Calculated properties

- CaIr2Sn2 (P4/nmm), (110) surface, 4.4 Å film: HISS+SOC (remark: doubtful) electronic density of states near the Fermi level (within about 0.2 eV) 0.325 states/eV per atom
- BaMnFeP2 (I-4m2), (100) surface, 7.6 Å film: DFT-LDA electronic density of states near the Fermi level (within about 0.2 eV) 0.816 states/eV per atom, spin polarization around the Fermi energy -41.35 %, largest on-site spin moment 3.079 Bohr magnetons
- orthorhombic Cu$_{5}$Zn$_{6}$(010) (Immm), d$_{slab}$ = 9.4 Å: SG4 (remark: doubtful) electronic density of states near the Fermi level (within about 0.2 eV) 0.306 states/eV per atom
- orthorhombic CaAuIn(100) (Pnma), d$_{slab}$ = 10.9 Å: GGA-PBEsol electronic density of states near the Fermi level (within about 0.2 eV) 0.517 states/eV per atom
- Ti4MoNi (P4/mmm): HSE electronic density of states near the Fermi level (within about 0.2 eV) 1.004 states/eV per atom
- trigonal Pd$_{2}$NiSb$_{6}$(10$\bar{1}$0) (P$\bar{3}$1m), d$_{slab}$ = 22.9 Å: WC electronic density of states near the Fermi level (within about 0.2 eV) 0.507 states/eV per atom
- tetragonal Co$_{2}$Ni(100) (I4/mmm), d$_{slab}$ = 3.7 Å: DFT-LDA electronic density of states near the Fermi level (within about 0.2 eV) 1.455 states/eV per atom, spin polarization around the Fermi energy -79.05 %, largest on-site spin moment 1.854 Bohr magnetons
- V4AuAsN2 (P-6m2): r²SCAN+SOC electronic density of states near the Fermi level (within about 0.2 eV) 0.775 states/eV per atom